Calculated properties

Formula	Symmetry	System	Method	Remark	Result
Mo	#229	iridium replacing molybdenum at the pure screw (1/2)⟨111⟩ dislocation, b = 1/2⟨111⟩, ξ ∥ ⟨111⟩, defect repeated periodically every 8.1 Å along the line	PBEsol	-	nearest-neighbor distance of Ir in the bulk 2.74 Å; q_Löwdin(Ir), bulk 0.24 e
Ru	#194	substitutional Ir on the Ru site at a prismatic ⟨a⟩ edge dislocation, 1/3⟨11-20⟩(1-100) slip system, line direction ξ = [0001], 1 defect per 8.5 Å of line length	PBEsol	-	Ir nearest-neighbour distance at the dislocation core 2.67 Å; net charge of Ir at the dislocation core from Löwdin population analysis 0.23 e; distance r from the core center, most stable site 4.2 Å; percentage excess in Voronoi volume at its preferred site in the pristine core 10.6 %
an extra Ir atom in amorphous Al2O3	-	charge +2, mean over cells' lowest sites	r²SCAN	this method missed its lab check; a learned potential made the glass	separation of the iridium atom from its closest neighbor 2.00 Å